vacancy on the Si sublattice near the nitrided SiO2/4H-SiC interface on the polar faces, 3.2 Å into the 4H-SiC from interface 1, the Si face, (0001), of 4H-SiC against nitrided SiO2, at a site bonded to 4 C; r²SCAN (remark: one site in one model; the defect moves or rebonds away from this site; a broken-symmetry spin state; the same calculation in HSE06 missed its lab check); Fermi level above the 4H-SiC VBM at which charge states 0 and -2 have equal formation energy 1.48 eV